HSE06 predicts that Tl2Cu2ZrSe4 in C2/m, No. 12 has a computed smallest direct gap of 0.826 eV.
B3PW91 gives Mg5TeSe4 in Immm, No. 71 a computed smallest direct gap of 2.115 eV.